Computed values

r2SCAN with HSE06 band edges gives the point defect Cl_O in 6H-Ba₄Ta₂O₉ in P6₃/m, #176 (12i position, fractional coordinates 0.11, 0.36, 0.61) (remark: further charges may be stable) a unpaired electrons (charge +1) of 0.00, a unpaired electrons (charge 0) of 1 and a unpaired electrons (charge -1) of 0.00.
r2SCAN gives a B_Ge-Al_Ge pair in alpha-Ge a lowest energy found relative to the nearest pair (charge -2, 4.01 Å apart) of -0.01 eV, a lowest energy found relative to the nearest pair (charge -2, 4.71 Å apart) of -0.01 eV and a lowest energy found relative to the nearest pair (charge -2, 5.68 Å apart) of -0.06 eV.
HSE06 gives an O_N-Fe_Ga pair in wurtzite GaN in P6₃mc, #186 a net spin moment (charge +1) of 5 μB and a net spin moment (charge 0) of 4 μB.
r2SCAN+rVV10 predicts that the orthorhombic Cu₂SO₄ (111) surface in Fddd, #70 (outermost layer Cu, subsurface O) has an outer atoms move out from slab middle (Cu) of -0.61 Å.
r2SCAN predicts that the orthorhombic Ca₃InP₃ (101) surface in Pnma, #62 (outermost layer Ca, subsurface Ca, P and P, from the bulk band edges) has an electron affinity of 1.52 eV.
r2SCAN gives the (31-1) surface of CaN in C2/m (ending in Ca over CaN2) an outer atoms move out from slab middle (Ca) of 0.13 Å.
r2SCAN with HSE06 band edges gives the point defect Si_V in triclinic Bi₄V₂O₁₁ in P1̄, #2 (remark: further charges may be stable) a transition level above valence band (0/-1) of 0.75 eV and a transition level below conduction band (0/-1) of 2.55 eV.
r2SCAN predicts that the point defect Mg_B in cubic BN in F4̄3m, #216 has a transition level above valence band (+1/0) of -0.09 eV and a transition level above valence band (0/-1) of 0.38 eV.